Relaxed structures from a DFT study of Ni on Ga's site in GaAl3P4 (P-43m)

They can include metastable forms and reference structures, such as a clean host or a free molecule. Learned potentials proposed many of the starting structures, and made any amorphous part.

A periodic cell (Al18Ga5NiP24, charge -1, atomic moments summing to 1.5 μB), relaxed in r2SCAN with forces of up to 0.21 eV/Å left:
48
Lattice="-5.4726 -5.4726 5.4726 -5.4726 5.4726 5.4726 -5.4726 0 -10.9453" pbc="T T T"
P -6.844 1.376 -6.842
Al -8.248 -2.774 -5.466
Ga -5.476 -0.003 -5.477
Al -8.218 2.774 -5.507
P -9.66 -4.179 -4.192
P -12.301 -1.37 -4.114
P -6.858 -1.38 -4.113
P -9.576 1.396 -4.115
Al -10.93 -2.776 -2.779
Al -8.213 0.014 -2.751
Al -10.967 2.778 -2.76
Al -5.475 -2.728 -2.738
Al -2.701 0.032 -2.698
P -6.849 -4.102 -1.382
P -9.572 -1.377 -1.392
P -4.101 -1.362 -1.374
P -15.037 -1.303 -1.378
P -12.31 1.381 -1.383
P -6.84 1.372 -1.368
P -9.568 4.114 -1.379
Al -8.209 -2.732 -0.003
Ga -10.945 -0.001 -0.02
Ga -5.47 -0.004 0.012
Al -8.207 2.75 -0.003
P -9.569 -4.103 1.376
P -12.315 -1.36 1.367
P -6.844 -1.379 1.387
P -1.368 -1.291 1.365
P -9.574 1.373 1.363
P -4.108 1.38 1.376
P -6.845 4.117 1.373
Al -10.942 -2.726 2.731
Al -13.716 0.032 2.692
Al -8.203 0.013 2.746
Al -2.747 -0.008 2.744
Al -5.487 -2.777 2.776
Al -5.448 2.776 2.752
P -9.559 -1.379 4.108
P -4.111 -1.371 4.106
P -6.839 1.397 4.11
P -6.762 -4.178 4.192
Al -8.171 -2.771 5.461
Ga -10.938 0.001 5.47
Ga -5.47 0.003 5.468
Al -8.193 2.778 5.502
Ni -5.465 5.35 5.461
P -9.571 1.379 6.838
Al -8.194 -0.008 8.192

A periodic cell (Al18Ga5NiP24, charge +1), relaxed in r2SCAN with forces of up to 0.12 eV/Å left:
48
Lattice="-5.4726 -5.4726 5.4726 -5.4726 5.4726 5.4726 -5.4726 0 -10.9453" pbc="T T T"
P -6.845 1.374 -6.838
Al -8.209 -2.772 -5.524
Ga -5.471 -0.012 -5.464
Al -8.173 2.782 -5.47
P -9.657 -4.248 -4.273
P -6.873 -1.391 -4.125
P -9.567 1.413 -4.133
P -4.083 1.363 -4.081
Al -10.964 -2.808 -2.806
Al -13.607 0.03 -2.793
Al -8.215 0.009 -2.759
Al -10.913 2.827 -2.799
Al -2.744 -0.032 -2.693
P -6.861 -4.109 -1.396
P -9.567 -1.415 -1.43
P -4.158 -1.361 -1.361
P -12.272 1.413 -1.434
P -6.848 1.365 -1.366
P -9.559 4.127 -1.377
P -14.985 -1.203 -1.338
Ga -10.912 0.008 -0.055
Al -8.209 -2.745 -0.003
Ga -5.504 0.007 0.047
Al -8.205 2.74 -0.002
P -1.422 -1.19 1.331
P -12.262 -1.356 1.354
P -6.848 -1.416 1.424
P -9.566 1.366 1.36
P -4.151 1.413 1.429
P -6.85 4.134 1.372
Al -10.93 -2.74 2.746
Al -13.674 -0.03 2.688
Al -10.961 2.73 2.718
Al -5.451 -2.804 2.8
Al -8.201 0.01 2.753
Al -2.803 0.038 2.784
Al -5.504 2.826 2.794
P -9.542 -1.391 4.116
P -4.122 -1.374 4.119
P -6.847 1.412 4.13
P -6.773 -4.24 4.27
Al -8.211 -2.769 5.521
Ga -10.937 -0.008 5.454
Ga -5.468 0.023 5.469
Al -8.235 2.788 5.464
Ni -5.471 5.301 5.457
P -6.816 -1.374 6.817
P -9.565 1.376 6.838

A periodic cell (Al18Ga5NiP24, charge +1, atomic moments summing to 1.4 μB), relaxed in r2SCAN with forces of up to 0.15 eV/Å left:
48
Lattice="-5.4726 -5.4726 5.4726 -5.4726 5.4726 5.4726 -5.4726 0 -10.9453" pbc="T T T"
P -6.872 1.386 -6.823
Al -8.22 -2.777 -5.505
Ga -5.493 -0.006 -5.465
Al -8.22 2.793 -5.45
P -9.624 -4.227 -4.147
P -12.301 -1.387 -4.113
P -6.872 -1.398 -4.115
P -9.575 1.389 -4.115
P -4.109 1.369 -4.107
Al -2.757 -0.023 -2.762
Al -10.912 2.79 -2.764
Al -10.965 -2.777 -2.748
Al -8.208 0.002 -2.75
Al -5.466 2.732 -2.734
P -9.563 -1.396 -1.402
P -4.124 -1.357 -1.378
P -12.29 1.387 -1.406
P -6.846 1.366 -1.37
P -9.575 4.118 -1.359
P -15.087 -1.234 -1.326
Al -8.207 -2.747 -0.003
Ga -10.917 0 -0.026
Ga -5.494 -0.004 0.017
Al -8.207 2.734 -0.003
P -1.334 -1.23 1.324
P -6.837 4.121 1.35
P -12.288 -1.353 1.369
P -6.849 -1.397 1.397
P -9.566 1.367 1.367
P -4.13 1.387 1.398
Al -5.452 -2.78 2.743
Al -8.206 0.001 2.744
Al -10.95 2.731 2.726
Al -13.656 -0.023 2.753
Al -2.767 0.03 2.762
Al -5.5 2.79 2.753
P -9.544 -1.398 4.108
P -4.114 -1.389 4.105
P -12.308 1.37 4.099
P -6.838 1.389 4.108
P -6.801 -4.229 4.151
Al -8.19 2.793 5.441
Ni -5.471 -5.468 5.471
Al -8.198 -2.777 5.498
Ga -10.919 -0.002 5.454
Ga -5.471 0.01 5.47
P -9.542 1.387 6.822
Al -8.175 0.023 8.176

A periodic cell (Al18Ga5NiP24, charge +1, atomic moments summing to 2.6 μB), relaxed in r2SCAN with forces of up to 0.14 eV/Å left:
48
Lattice="-5.4726 -5.4726 5.4726 -5.4726 5.4726 5.4726 -5.4726 0 -10.9453" pbc="T T T"
P -6.782 -1.293 -9.633
P -9.562 -1.359 -6.853
P -6.849 1.388 -6.837
Al -8.225 -2.751 -5.483
Ga -5.475 -0.01 -5.472
Al -8.231 2.748 -5.472
P -9.631 -4.15 -4.164
P -6.849 -1.377 -4.105
P -9.576 1.367 -4.108
Al -10.954 -2.755 -2.762
Al -10.938 2.744 -2.762
Al -8.212 -0.007 -2.741
Al -2.718 0.013 -2.719
Al -5.471 2.732 -2.743
P -9.575 -1.384 -1.384
P -4.096 -1.361 -1.368
P -12.309 1.387 -1.381
P -6.843 1.37 -1.371
P -9.574 4.119 -1.381
Al -8.208 -2.746 -0.003
Ga -10.938 -0.01 -0.009
Ga -5.477 -0.01 0.003
Al -8.207 2.735 -0.003
P -9.572 -4.105 1.372
P -12.317 -1.36 1.363
P -6.84 -1.385 1.376
P -9.57 1.37 1.366
P -4.108 1.389 1.375
P -6.841 4.12 1.371
Al -13.696 0.014 2.711
Al -8.203 -0.008 2.735
Al -2.724 0.006 2.719
Al -10.946 2.732 2.735
Al -5.46 -2.754 2.756
Al -5.478 2.749 2.755
P -9.564 -1.378 4.099
P -12.316 1.368 4.093
P -6.838 1.366 4.103
P -6.784 -4.149 4.157
Ni -5.473 -5.469 5.471
Al -8.189 -2.751 5.475
Ga -10.938 -0.009 5.462
Ga -5.471 -0.011 5.47
Al -8.185 2.744 5.464
P -6.853 -1.358 6.847
P -9.567 1.387 6.833
Al -8.219 0.005 8.22
P -9.636 -1.291 9.63

A periodic cell (Al18Ga5NiP24, charge +3), relaxed in r2SCAN:
48
Lattice="-5.4726 -5.4726 5.4726 -5.4726 5.4726 5.4726 -5.4726 0 -10.9453" pbc="T T T"
P -6.851 1.384 -6.824
Al -8.186 -2.728 -5.53
Ga -5.475 -0.01 -5.456
Al -8.206 2.756 -5.417
P -9.646 -4.214 -4.203
P -12.315 -1.363 -4.096
P -6.86 -1.385 -4.108
P -9.571 1.369 -4.11
Al -2.76 -0.051 -2.75
Al -10.881 2.764 -2.758
Al -10.987 -2.742 -2.736
Al -8.198 -0.007 -2.735
Al -5.464 2.719 -2.728
P -9.555 -1.399 -1.397
P -4.137 -1.357 -1.365
P -12.293 1.39 -1.399
P -6.844 1.369 -1.367
P -9.576 4.12 -1.363
P -15.124 -1.244 -1.266
Al -8.206 -2.76 -0.005
Ga -10.913 -0.003 -0.032
Ga -5.502 0 0.022
Al -8.207 2.728 -0.006
P -1.308 -1.257 1.274
P -9.567 -4.105 1.378
P -12.277 -1.356 1.358
P -6.853 -1.4 1.386
P -9.565 1.37 1.363
P -4.124 1.394 1.397
P -6.838 4.122 1.354
Al -5.429 -2.739 2.727
Al -13.652 -0.053 2.742
Al -8.213 -0.011 2.725
Al -2.748 0.056 2.749
Al -10.951 2.72 2.718
Al -5.538 2.766 2.751
P -9.55 -1.391 4.097
P -4.099 -1.369 4.093
P -12.319 1.368 4.083
P -6.846 1.368 4.106
P -6.768 -4.213 4.196
Ga -10.932 -0.014 5.442
Al -8.21 2.755 5.412
Ni -5.479 -5.457 5.479
Al -8.222 -2.731 5.526
Ga -5.47 0.012 5.469
P -9.57 1.381 6.822
Al -8.194 0.058 8.188

A periodic cell (Al18Ga5NiP24, charge -3), relaxed in r2SCAN with forces of up to 0.11 eV/Å left:
48
Lattice="-5.4726 -5.4726 5.4726 -5.4726 5.4726 5.4726 -5.4726 0 -10.9453" pbc="T T T"
P -6.863 1.362 -6.862
Al -8.278 2.77 -5.557
Ga -5.492 -0.004 -5.503
Al -8.287 -2.803 -5.43
P -9.688 -4.197 -4.195
P -6.86 -1.378 -4.115
P -9.592 1.376 -4.112
P -4.11 1.355 -4.11
Al -10.921 -2.798 -2.804
Al -8.235 0 -2.754
Al -11.032 2.763 -2.788
Al -5.483 -2.73 -2.733
Al -2.682 0.051 -2.687
P -6.86 -4.114 -1.376
P -9.601 -1.378 -1.381
P -4.091 -1.379 -1.374
P -12.349 1.357 -1.377
P -6.851 1.366 -1.38
P -9.588 4.09 -1.395
Al -8.222 -2.731 -0.006
Ga -10.986 -0.007 -0.015
Ga -5.458 -0.006 -0.003
Al -8.219 2.749 -0.008
P -12.352 -1.379 1.359
P -6.838 -1.378 1.364
P -9.588 1.363 1.362
P -4.091 1.358 1.359
P -6.848 4.092 1.376
Al -10.957 -2.728 2.714
Al -2.687 -0.079 2.671
Al -8.204 0 2.738
Al -13.758 0.055 2.669
Al -5.515 -2.797 2.785
Al -5.409 2.761 2.771
P -9.577 -1.381 4.098
P -4.1 -1.383 4.088
P -6.846 1.373 4.099
P -6.753 -4.195 4.173
P -4.214 4.177 4.179
Al -8.149 -2.803 5.413
Ga -10.946 -0.003 5.48
Ga -5.479 -0.03 5.464
Al -8.16 2.772 5.539
Ni -5.48 5.462 5.459
P -6.748 4.18 6.745
P -6.861 -1.381 6.838
P -9.575 1.363 6.842
Al -8.278 -0.078 8.254

A periodic cell (Al18Ga5NiP24, charge -2, atomic moments summing to 0.8 μB), relaxed in r2SCAN with forces of up to 0.20 eV/Å left:
48
Lattice="-5.4726 -5.4726 5.4726 -5.4726 5.4726 5.4726 -5.4726 0 -10.9453" pbc="T T T"
P -6.783 -1.256 -9.633
P -9.576 -1.385 -6.838
P -6.863 1.381 -6.847
Ga -10.939 -0.007 -5.476
Ga -5.488 0.012 -5.491
Al -8.243 2.803 -5.525
Al -8.25 -2.793 -5.44
P -9.622 -4.183 -4.138
P -12.3 -1.383 -4.112
P -6.85 -1.371 -4.111
P -9.577 1.403 -4.114
Al -10.911 -2.785 -2.773
Al -8.215 0.02 -2.756
Al -10.99 2.799 -2.778
Al -5.469 -2.719 -2.73
Al -13.685 -0.043 -2.723
Al -2.703 0.049 -2.723
P -9.57 -1.364 -1.382
P -4.088 -1.356 -1.379
P -12.309 1.38 -1.384
P -6.839 1.378 -1.371
P -9.572 4.113 -1.376
Al -8.202 -2.721 0
Ni -16.395 0.007 0.003
Ga -10.948 0.009 -0.013
Ga -5.457 0.004 0.007
Al -8.204 2.758 -0.003
P -9.579 -4.097 1.359
P -12.319 -1.352 1.373
P -6.831 -1.37 1.384
P -9.567 1.379 1.37
P -4.096 1.375 1.375
P -6.834 4.113 1.368
Al -10.94 -2.718 2.726
Al -2.72 -0.044 2.716
Al -13.7 0.052 2.72
Al -5.492 -2.795 2.777
Al -8.189 0.019 2.751
Al -5.417 2.792 2.764
P -9.552 -1.375 4.105
P -12.297 1.375 4.114
P -6.827 1.402 4.107
P -6.779 -4.202 4.15
Al -8.152 -2.796 5.436
Ga -10.913 0.011 5.486
Al -8.161 2.801 5.516
P -9.54 1.383 6.842
P -9.624 -1.268 9.613

A periodic cell (Al18Ga5NiP24, charge +2, atomic moments summing to 0.7 μB), relaxed in r2SCAN with forces of up to 0.12 eV/Å left:
48
Lattice="-5.4726 -5.4726 5.4726 -5.4726 5.4726 5.4726 -5.4726 0 -10.9453" pbc="T T T"
P -6.849 1.378 -6.83
Al -8.195 -2.747 -5.532
Ga -5.473 -0.013 -5.46
Al -8.189 2.764 -5.441
P -9.645 -4.214 -4.223
P -12.306 -1.369 -4.109
P -6.866 -1.39 -4.117
P -9.568 1.386 -4.121
Al -10.978 -2.769 -2.763
Al -13.645 0.039 -2.77
Al -10.894 2.788 -2.777
Al -8.204 0 -2.747
Al -2.755 -0.043 -2.726
Al -5.462 2.727 -2.726
P -6.854 -4.106 -1.392
P -9.56 -1.403 -1.409
P -4.144 -1.362 -1.365
P -12.285 1.397 -1.418
P -6.846 1.367 -1.366
P -9.568 4.121 -1.37
P -15.06 -1.235 -1.299
Al -8.208 -2.753 -0.003
Ga -10.913 0.005 -0.039
Ga -5.5 0.003 0.03
Al -8.206 2.733 -0.003
P -1.357 -1.23 1.299
P -9.564 -4.107 1.384
P -12.27 -1.358 1.356
P -6.85 -1.404 1.403
P -9.565 1.369 1.362
P -4.134 1.396 1.411
P -6.843 4.126 1.365
Al -13.66 -0.045 2.719
Al -8.209 -0.001 2.739
Al -10.954 2.726 2.719
Al -5.44 -2.769 2.757
Al -2.768 0.042 2.762
Al -5.52 2.786 2.767
P -9.55 -1.387 4.108
P -4.111 -1.371 4.103
P -6.846 1.387 4.115
P -6.783 -4.212 4.226
Ga -10.937 -0.009 5.449
Al -8.22 2.767 5.434
Al -8.223 -2.745 5.524
Ga -5.471 0.015 5.47
Ni -5.472 5.427 5.466
P -9.566 1.379 6.83

A periodic cell (Al36Ga11NiP48, charge -1, atomic moments summing to 1.5 μB), relaxed in r2SCAN:
96
Lattice="5.4726 10.9453 5.4726 5.4726 5.4726 -10.9453 -5.4726 10.9453 -5.4726" pbc="T T T"
P 1.284 17.721 -15.116
Al 2.695 16.442 -13.72
Al 2.744 21.895 -13.671
P 1.364 15.054 -12.321
P 4.09 17.785 -12.325
P 4.104 23.284 -12.312
Al 2.73 13.687 -10.954
Ga -0.003 16.422 -10.951
Al 2.735 19.159 -10.953
Ga 5.471 10.943 -10.945
Ga 5.472 16.425 -10.943
Ga 5.471 21.907 -10.945
P 4.102 9.575 -9.577
P 1.371 12.316 -9.58
P 6.845 12.317 -9.571
P 4.103 15.048 -9.579
P -1.369 15.05 -9.577
P 1.371 17.793 -9.575
P 6.852 17.782 -9.563
P 4.105 20.522 -9.579
P 6.837 23.282 -9.579
Al 5.485 8.172 -8.242
Al 2.736 10.938 -8.215
Al -0.003 13.677 -8.209
Al 5.479 13.688 -8.203
Al 2.738 16.417 -8.211
Al 8.248 16.44 -8.166
Al 5.483 19.159 -8.208
Al 2.739 21.891 -8.207
Al 8.198 21.894 -8.217
Al 5.439 24.667 -8.237
P 6.833 9.572 -6.853
P 4.092 6.849 -6.84
P 1.366 9.578 -6.84
P -1.374 12.318 -6.848
P 4.098 12.316 -6.846
P 1.367 15.05 -6.845
P 6.846 15.052 -6.839
P 9.642 17.72 -6.756
P 4.103 17.791 -6.849
P 1.368 20.521 -6.842
P 6.857 20.516 -6.84
P 4.105 23.267 -6.848
Al 2.733 8.207 -5.47
Ga -0.008 10.949 -5.473
Ga 5.478 10.947 -5.474
Al -2.78 13.637 -5.453
Al 2.735 13.682 -5.472
Ga -0.005 16.413 -5.468
Ga 5.476 16.42 -5.471
Al 8.24 19.118 -5.488
Al 2.74 19.153 -5.471
Ga 5.481 21.888 -5.488
Al 8.233 13.721 -5.44
P 1.365 6.842 -4.097
P -1.377 9.582 -4.107
P 4.101 9.581 -4.103
P 1.368 12.321 -4.099
P 6.847 12.32 -4.102
P -1.386 15.04 -4.11
P 4.102 15.047 -4.102
P 9.571 15.128 -4.103
P 1.37 17.783 -4.104
P 6.839 17.791 -4.098
P 4.122 20.523 -4.122
Al 2.727 5.463 -2.732
Al -0.01 8.216 -2.74
Al 5.47 8.209 -2.735
Al 2.733 10.946 -2.731
Al -0.01 13.686 -2.734
Al 5.474 13.681 -2.73
Al 2.737 16.416 -2.731
Al 8.195 16.405 -2.726
Al 0.032 19.18 -2.72
Al 5.47 19.15 -2.739
Al 2.748 21.871 -2.75
P 1.365 4.098 -1.367
P -1.376 6.845 -1.375
P 4.097 6.842 -1.371
P 1.366 9.575 -1.367
P 4.096 12.319 -1.368
P 1.366 15.048 -1.364
P 6.829 15.047 -1.35
P 4.103 17.783 -1.366
P 1.392 20.557 -1.39
Al 2.741 8.215 0.009
Ga 5.472 10.946 0.007
Al 2.735 13.685 0.014
Al 8.204 13.676 0.003
Ga 5.462 16.409 0.013
Al 2.721 19.179 -0.03
Ni 0.019 21.768 -0.02
P 4.106 9.578 1.377
P 6.844 12.314 1.374
P 4.105 15.04 1.391
Al 5.452 13.636 2.779

A periodic cell (Al36Ga11NiP48, charge +1, atomic moments summing to 1.5 μB), relaxed in r2SCAN:
96
Lattice="5.4726 10.9453 5.4726 5.4726 5.4726 -10.9453 -5.4726 10.9453 -5.4726" pbc="T T T"
P 1.303 17.722 -15.097
Al 0.022 13.7 -13.699
Al 2.722 16.418 -13.691
P 4.103 12.324 -12.312
P 1.368 15.049 -12.308
P 4.095 17.789 -12.321
Al 2.765 8.205 -10.939
Ga 0 10.957 -10.941
Ga 5.473 10.961 -10.941
Al 2.739 13.686 -10.935
Ga 0.002 16.42 -10.942
Al 2.733 19.154 -10.95
P 4.108 9.59 -9.574
P 1.364 12.319 -9.57
P -1.374 15.054 -9.571
P 4.106 15.054 -9.572
P 1.368 17.789 -9.574
P 4.106 20.518 -9.581
Al 2.766 5.509 -8.236
Al -0.004 8.221 -8.202
Al 5.471 8.205 -8.23
Al -2.767 10.964 -8.189
Al 2.737 10.954 -8.203
Al -0.008 13.686 -8.203
Al 5.476 13.69 -8.208
Al 2.734 16.42 -8.205
Al 5.476 19.157 -8.207
Al 2.742 21.896 -8.222
P 6.839 9.57 -6.853
P 4.103 23.27 -6.856
P 4.112 6.851 -6.839
P 1.371 9.584 -6.841
P -1.379 12.312 -6.833
P 4.105 12.326 -6.841
P 1.364 15.052 -6.837
P 6.845 15.063 -6.844
P 9.643 17.722 -6.773
P 4.097 17.799 -6.84
P 1.368 20.534 -6.846
P 6.853 20.511 -6.832
Al 2.745 2.75 -5.479
Ga 0.008 5.493 -5.474
Al -2.755 8.225 -5.464
Al 2.743 8.224 -5.472
Ni -5.463 10.943 -5.472
Ga 0 10.947 -5.466
Ga 5.479 10.954 -5.485
Al -2.764 13.668 -5.479
Al 2.734 13.689 -5.467
Al 8.23 13.703 -5.502
Ga -0.012 16.418 -5.472
Ga 5.471 16.427 -5.476
Al 2.723 19.161 -5.474
P 9.643 15.097 -4.166
P 1.374 6.852 -4.102
P -1.372 9.577 -4.105
P 4.111 9.59 -4.104
P 1.37 12.318 -4.103
P 6.861 12.332 -4.115
P -1.388 15.034 -4.107
P 4.105 15.061 -4.106
P 1.359 17.794 -4.094
P 6.841 17.801 -4.109
P 4.08 20.526 -4.091
Al 5.484 13.698 -2.751
Al 0.011 2.732 -2.714
Al -2.728 5.473 -2.728
Al 2.738 5.482 -2.735
Al 0.001 8.218 -2.731
Al 5.476 8.217 -2.74
Al 2.742 10.956 -2.736
Al -0.007 13.68 -2.738
Al 2.728 16.419 -2.734
Al -0.017 19.167 -2.731
P 1.366 4.114 -1.362
P 4.104 6.849 -1.369
P 1.373 9.585 -1.369
P 4.112 12.334 -1.379
P 1.365 15.046 -1.37
P 6.861 15.062 -1.388
P -1.374 17.778 -1.378
P 4.091 17.797 -1.372
P 1.294 20.556 -1.309
Al 2.736 8.217 -0.002
Ga 0.001 10.949 0.002
Ga 5.469 10.955 -0.009
Al 2.741 13.689 0.001
Ga -0.001 16.417 -0.003
P 1.372 6.852 1.371
P 4.104 9.586 1.365
P 1.38 12.323 1.374
P 6.834 12.323 1.365
P 4.116 15.04 1.379
P 1.373 17.775 1.371
Al 2.728 5.467 2.726
Al 2.756 10.958 2.748

A periodic cell (Al36Ga11NiP48, charge -2, atomic moments summing to 0.9 μB), relaxed in r2SCAN:
96
Lattice="5.4726 10.9453 5.4726 5.4726 5.4726 -10.9453 -5.4726 10.9453 -5.4726" pbc="T T T"
P 1.305 17.725 -15.076
Al 2.747 21.889 -13.668
P 4.096 12.313 -12.319
P 1.368 15.047 -12.327
Al 2.724 13.682 -10.953
Ga -0.007 16.407 -10.959
Al 2.741 19.157 -10.951
Ga 5.471 10.932 -10.945
P 4.107 9.56 -9.58
P 1.366 12.307 -9.574
P -1.377 15.04 -9.572
P 4.104 15.043 -9.579
P 1.369 17.782 -9.583
P 4.104 20.526 -9.576
Al 5.436 24.671 -8.259
Al 5.516 8.175 -8.241
Al 2.744 10.925 -8.22
Al -0.019 13.658 -8.201
Al 5.486 13.687 -8.201
Al 2.734 16.409 -8.212
Al 0.004 19.147 -8.207
Al 5.482 19.153 -8.215
Al 2.736 21.896 -8.206
P 4.105 6.841 -6.857
P 4.106 17.781 -6.851
P 4.105 23.27 -6.85
P 1.368 9.568 -6.846
P 6.838 9.579 -6.838
P -1.398 12.303 -6.839
P 4.103 12.311 -6.848
P 1.365 15.032 -6.848
P 6.859 15.05 -6.844
P 9.61 17.726 -6.785
P 1.371 20.517 -6.839
P 6.84 20.518 -6.84
Al 2.742 8.193 -5.482
Ga -0.017 10.936 -5.477
Ni -5.44 10.976 -5.508
Ga 5.485 10.951 -5.467
Al 2.739 13.672 -5.47
Ga 0.001 16.407 -5.471
Ga 5.492 16.415 -5.474
Al 2.741 19.142 -5.468
Al 8.247 19.117 -5.518
Ga 5.464 21.885 -5.483
Al -2.785 13.629 -5.418
Al 8.266 13.731 -5.44
P 9.664 15.129 -4.187
P 1.37 6.837 -4.101
P -1.385 9.574 -4.108
P 4.105 9.57 -4.105
P 1.363 12.31 -4.103
P 6.857 12.328 -4.109
P -1.376 15.042 -4.108
P 4.111 15.042 -4.107
P 1.365 17.777 -4.11
P 6.863 17.783 -4.108
P 4.102 20.516 -4.102
Al -2.776 10.981 -2.775
Al 8.262 16.373 -2.785
Al 2.72 5.45 -2.724
Al -0.012 8.211 -2.746
Al 2.737 10.941 -2.736
Al -0.007 13.683 -2.731
Al 5.484 13.676 -2.732
Al 2.744 16.418 -2.741
Al 5.477 19.132 -2.75
Al 0.046 19.182 -2.708
Al 2.689 21.823 -2.692
P 1.361 4.078 -1.36
P 4.097 6.837 -1.371
P 1.368 9.573 -1.37
P -1.376 12.308 -1.375
P 4.102 12.312 -1.367
P 6.856 15.045 -1.374
P 1.371 15.052 -1.372
P -1.366 17.802 -1.376
P 4.107 17.783 -1.368
P 1.306 20.541 -1.311
Al 2.743 8.213 0.011
Ga 5.476 10.942 0.017
Ga -0.002 10.957 -0.001
Al 2.733 13.682 0.007
Al 8.197 13.661 0.006
Ga 0.001 16.435 -0.002
Ga 5.474 16.405 -0.009
Al 2.703 19.182 -0.045
P 1.373 6.838 1.373
P 4.109 9.573 1.378
P 1.375 12.304 1.37
P 6.84 12.306 1.394
P 4.109 15.041 1.372
P 1.371 17.799 1.367
Al 2.725 16.413 2.726
Al 2.779 10.981 2.77
Al 5.421 13.632 2.782

A periodic cell (Al36Ga11NiP48, atomic moments summing to 2.1 μB), relaxed in r2SCAN:
96
Lattice="5.4726 10.9453 5.4726 5.4726 5.4726 -10.9453 -5.4726 10.9453 -5.4726" pbc="T T T"
Al 0.001 13.701 -13.697
Al 2.714 16.427 -13.701
P 1.37 15.054 -12.316
P 4.099 23.266 -12.317
Al 2.76 8.192 -10.943
Ga 0.002 10.954 -10.944
Al 2.737 13.687 -10.947
Ga 0 16.423 -10.95
Al 2.736 19.151 -10.946
P 4.106 9.578 -9.576
P 1.374 12.323 -9.571
P -1.365 15.054 -9.577
P 4.105 15.052 -9.576
P 1.37 17.786 -9.574
P 4.108 20.521 -9.581
Al 2.749 5.478 -8.226
Al 0 8.217 -8.207
Al 5.476 8.194 -8.229
Al 2.738 10.944 -8.209
Al -2.75 10.952 -8.193
Al 0.001 13.688 -8.205
Al 5.477 13.687 -8.208
Al 2.738 16.418 -8.207
Al 0.004 19.157 -8.208
Al 5.476 19.154 -8.206
Al 2.741 21.889 -8.212
P 6.844 9.569 -6.851
P 4.101 23.271 -6.851
P 4.102 6.849 -6.848
P 1.37 9.582 -6.839
P -1.371 12.323 -6.842
P 4.1 12.323 -6.847
P 1.371 15.056 -6.835
P 6.848 15.056 -6.846
P 4.1 17.792 -6.84
P 1.367 20.529 -6.84
P 6.85 20.513 -6.834
Al 2.738 2.743 -5.472
Ga 0.002 5.482 -5.47
Al -2.752 8.231 -5.473
Al 2.741 8.215 -5.473
Ga -0.004 10.949 -5.472
Ga 5.475 10.949 -5.481
Al -2.756 13.666 -5.472
Al 2.737 13.684 -5.468
Al 8.224 13.703 -5.473
Ga -0.009 16.421 -5.469
Ga 5.477 16.422 -5.475
Al 2.731 19.157 -5.47
P -4.16 12.268 -4.161
P 1.375 6.851 -4.099
P -1.374 9.583 -4.101
P 4.109 9.582 -4.102
P 1.371 12.314 -4.103
P 6.853 12.321 -4.108
P -1.379 15.041 -4.103
P 4.105 15.057 -4.105
P 9.619 15.097 -4.146
P 1.365 17.794 -4.092
P 6.841 17.795 -4.103
P 4.093 20.528 -4.099
Al 0.002 2.72 -2.714
Al -2.734 5.471 -2.734
Al 2.737 5.471 -2.736
Al -0.002 8.216 -2.736
Al 2.738 10.946 -2.735
Al -0.001 13.679 -2.737
Al 5.475 13.684 -2.742
Al 2.734 16.416 -2.731
Al -0.002 19.174 -2.72
P 1.37 4.105 -1.368
P -1.37 6.848 -1.371
P 4.099 6.85 -1.372
P 1.37 9.579 -1.368
P -1.379 12.317 -1.38
P 4.105 12.319 -1.373
P 1.364 15.048 -1.365
P 6.846 15.055 -1.379
P 4.094 17.799 -1.371
P 1.325 20.57 -1.327
Ga 0 5.475 0
Al 2.737 8.214 0.004
Ga -0.001 10.952 -0.001
Ga 5.471 10.951 0.004
Al 2.739 13.681 0.003
Ga 0.001 16.427 0.001
Ni 0.006 21.873 0.007
P 1.37 6.846 1.369
P 4.102 9.583 1.373
P 1.379 12.315 1.379
P 6.844 12.32 1.372
P 4.111 15.04 1.377
P 1.374 17.792 1.373
Al 2.734 5.473 2.734
Al 2.762 10.958 2.76
P 4.17 12.26 4.169

A periodic cell (Al18Ga5NiP24, charge +2, net moment 1 μB), relaxed in HSE06:
48
Lattice="-5.4726 -5.4726 5.4726 -5.4726 5.4726 5.4726 -5.4726 0 -10.9453" pbc="T T T"
P -6.849 1.384 -6.826
Al -8.192 -2.743 -5.537
Ga -5.476 -0.008 -5.45
Al -8.189 2.761 -5.434
P -9.631 -4.207 -4.213
P -6.87 -1.395 -4.113
P -9.566 1.381 -4.118
Al -10.989 -2.768 -2.767
Al -13.642 0.05 -2.773
Al -10.882 2.794 -2.782
Al -2.756 -0.056 -2.726
Al -8.205 -0.003 -2.743
Al -5.463 2.724 -2.724
P -6.862 -4.106 -1.4
P -9.563 -1.415 -1.416
P -4.151 -1.367 -1.365
P -12.281 1.41 -1.427
P -6.842 1.358 -1.362
P -9.572 4.123 -1.36
P -15.043 -1.236 -1.302
Al -8.209 -2.755 -0.003
Ga -10.915 0.002 -0.049
Ga -5.497 -0.001 0.039
Al -8.204 2.728 -0.003
P -1.374 -1.23 1.307
P -9.557 -4.107 1.392
P -12.264 -1.364 1.353
P -6.849 -1.416 1.409
P -9.569 1.361 1.356
P -4.138 1.409 1.415
P -6.839 4.128 1.357
Al -13.658 -0.061 2.719
Al -8.209 -0.003 2.735
Al -10.954 2.721 2.715
Al -5.431 -2.77 2.762
Al -2.773 0.058 2.766
Al -5.526 2.792 2.772
P -9.55 -1.389 4.104
P -4.107 -1.369 4.101
P -6.846 1.382 4.11
P -6.799 -4.205 4.225
Ga -10.936 -0.003 5.441
Al -8.218 2.767 5.423
Al -8.228 -2.737 5.528
Ga -5.47 0.017 5.469
Ni -5.47 5.424 5.467
P -6.836 -1.364 6.836
P -9.563 1.386 6.826
